Ru3Cr (P6_3/mmc); DFT (r2SCAN); bare intraband plasma frequency ħω_p 5.15 eV; lowest bare plasma energy over all polarisations 4.72 eV; lowest plasmon energy 10.53 eV; α_s (opaque sample) 32 %; visible light transmission (VLT) through a 10 nm film 6 %; hyperbolic bandwidth 0.00 eV
SrPd2Al9 (I41/amd); DFT (r2SCAN); bare intraband plasma frequency ħω_p 3.60 eV; lowest bare plasma energy over all polarisations 2.82 eV; lowest plasmon energy 15.22 eV; plasmonic figure of merit −ε′/ε″ at 633 nm 0.43; α_s (opaque sample) 30 %; visible light transmission (VLT) through a 10 nm film 16 %
ZnAg2Ca5 (I4/mcm); DFT (r2SCAN); bare intraband plasma frequency ħω_p 3.21 eV; lowest bare plasma energy over all polarisations 3.12 eV; lowest plasmon energy 4.12 eV; optical transparency window width ΔE above the plasmon 0.00 eV; plasmonic figure of merit −ε′/ε″ at 633 nm 1.6; α_s (opaque sample) 25 %
Cu2Pd (I4/mmm); DFT (r2SCAN); bare intraband plasma frequency ħω_p 6.72 eV; lowest bare plasma energy over all polarisations 6.45 eV; plasmonic figure of merit −ε′/ε″ at 633 nm 0.58; α_s (opaque sample) 32 %; visible light transmission (VLT) through a 10 nm film 28 %; hyperbolic bandwidth 0.00 eV
CuAu7 (Fm-3m); DFT (r2SCAN); bare intraband plasma frequency ħω_p 8.34 eV; lowest plasmon energy 23.05 eV; plasmonic figure of merit −ε′/ε″ at 633 nm 2.8; α_s (opaque sample) 21 %; visible light transmission (VLT) through a 10 nm film 52 %; mean interband ε″ (800–2500 nm) 3.3
ZnAgCu2 (Pmmn); DFT (r2SCAN); bare intraband plasma frequency ħω_p 8.46 eV; lowest bare plasma energy over all polarisations 7.86 eV; plasmonic figure of merit −ε′/ε″ at 633 nm 3.2; α_s (opaque sample) 17 %; visible light transmission (VLT) through a 10 nm film 41 %; hyperbolic bandwidth 0.00 eV
HgLaSi (Cmcm); DFT (r2SCAN); bare intraband plasma frequency ħω_p 4.23 eV; lowest bare plasma energy over all polarisations 3.27 eV; lowest plasmon energy 12.21 eV; plasmonic figure of merit −ε′/ε″ at 633 nm 0.21; α_s (opaque sample) 41 %; visible light transmission (VLT) through a 10 nm film 24 %
Fe2Bi2O7 (Fd-3m); r²SCAN+U; bare intraband plasma frequency ħω_p 1.87 eV; lowest plasmon energy 9.41 eV; α_s (opaque sample) 71 %; visible light transmission (VLT) through a 10 nm film 51 %; mean interband ε″ (800–2500 nm) 8.3